First-principles data

According to harmonic transition-state theory on RPBE//rev-vdW-DF2, the reaction cyclo[C(CHCH3)CHCHCHCHCH]* → cyclo[C(CHCH2)CHCHCHCHCH]* + H* on Ru(0001) precovered with 2.0 CN per nm² (1.02 nm² cell) has a log10 of the forward rate coefficient in s⁻¹ at 200 °C of 5.3, a log10 of the forward rate coefficient in s⁻¹ at 300 °C of 6.6, a log10 of the forward rate coefficient in s⁻¹ at 400 °C of 7.6 and a log10 of the reverse rate coefficient in s⁻¹ per surface site at 300 °C, for unit coverages of the reacting species of 4.9.
According to harmonic transition-state theory on RPBE//rev-vdW-DF2, the reaction CH₃CH(CH₃)NCH* + O* → CH₃CH(CH₃)NC* + OH* on the Ni(111) surface has a log10 of the forward reaction rate per site in s⁻¹ at unit coverages and 200 °C of 1.5, a log10 of the forward reaction rate per site in s⁻¹ at unit coverages and 300 °C of 3.7, a log10 of the forward reaction rate per site in s⁻¹ at unit coverages and 400 °C of 5.2 and a log10 of the reverse rate coefficient in s⁻¹ per surface site at 300 °C, for unit coverages of the reacting species of 0.0.